Simulation summary

At the vdW-DF3-opt2 level, LiGeBiTe3 (space group P3m1) (remark: doubtful: it includes the strain energy of another functional's geometry) shows a formation energy per atom of -0.37 eV per atom. According to PET-OMAD-S (machine-learned potential), Cd3Zn3S2Se4 (space group Pm) has a formation energy per atom of -0.63 eV per atom. At the DFT-PBEsol level, AuMgBa2 (space group P4/mmm) shows a formation energy per atom of -0.35 eV per atom. At the DFT-HSE06 level, Ni2PdCo (space group P-6m2) (remark: doubtful: it includes the strain energy of another functional's geometry) shows a formation energy per atom of 0.03 eV per atom. At the optB86b-vdW level, Sc3Au2AlZn3 (space group Cm) (remark: doubtful: it includes the strain energy of another functional's geometry) shows a formation energy per atom of -0.59 eV per atom. At the PET-OMat-S (machine-learned potential) level, Fe2Y2CSi2 (space group C2/m) shows a formation energy per atom of -0.72 eV per atom. According to r2SCAN+rVV10, Ga2In3As4Sb (space group R3m) has a formation energy per atom of -0.29 eV per atom. At the r2SCAN-L level, HgSn2S3 (space group I4/mmm) (remark: doubtful: it includes the strain energy of another functional's geometry) shows a formation energy per atom of -0.31 eV per atom. At the r2SCAN+D3(BJ) level, Re2TiS3Se3 (space group Cm) shows a formation energy per atom of -0.82 eV per atom. According to PET-OMat-S (machine-learned potential), Cu2CoRu (space group P4/mmm) has a formation energy per atom of 0.29 eV per atom. At the TM level, Co2PdNi2 (space group R3m) (remark: doubtful: it includes the strain energy of another functional's geometry) shows a formation energy per atom of 0.08 eV per atom. At the vdW-DF2 level, Al2SbBi (space group I-42d) (remark: doubtful: it includes the strain energy of another functional's geometry) shows a formation energy per atom of -0.18 eV per atom.